DFT results

When a Zn atom (bonded to 4 O; 3.52 Å from the defect) at an O vacancy (charge +2; the missing O was bonded to 1 In, 1 Ga and 1 Zn; nearest metals Zn at 1.7 Å, In at 2.3 Å, Ga at 2.3 Å, Ga at 3.3 Å and Zn at 3.5 Å) in a-InGaZnO4 at a low density of 4.75 g/cm³ is calculated with LAK on r²SCAN geometries (remark: such values missed their lab check; a learned potential made the glass), the nuclear quadrupole coupling constant C_Q of ⁶⁷Zn is -31.5 MHz.